## germanium monovacancy near the interface of HfO₂ with the (001) face of germanium, interface 1: upper (001) face of Ge next to HfO₂, distance into Ge: 1.8 Å, site coordination: 4 Ge
HSE06 hybrid DFT results
remark: one site in one model; a metastable level; includes a wider rearrangement of the stack; not converged with the cell's size; this method missed its lab check
transition level above valence band of Ge (0/-1): 0.05 eV
transition level below conduction band of Ge (0/-1): 0.61 eV
transition level above valence band of amorphous HfO2 (0/-1): 1.92 eV
transition level below conduction band of amorphous HfO2 (0/-1): 3.63 eV
transition level above valence band of Ge (-1/-2): 0.35 eV
transition level below conduction band of Ge (-1/-2): 0.32 eV

## regular Ge-Ge bond near the Ge(001)/GeO₂ interface (nitrided GeO₂), in the germanium, 1.1 Å away from interface 2
HSE06 hybrid DFT results
remark: one site in one model; a metastable level; its rebonding leaves an atom further out short of a bond; this method missed its lab check
transition level above valence band of Ge (+2/+1): 0.11 eV